Simulation summary

r2SCAN meta-GGA run on Ba6 Mg2 Sr1 (space group C2/m) finished: volume = 53.9 Å³ per atom
r2SCAN+U+rVV10 run on Bi1 Br6 K1 Mn1 (space group P-31c) finished: volume = 34.1 Å³ per atom
r2SCAN meta-GGA run on Cs4Rb2Zn2O5 (space group C2/m) finished: volume = 24.2 Å³ per atom
r2SCAN+rVV10 run on RbNaHfBr6 (space group P-31c) finished: volume = 35.7 Å³ per atom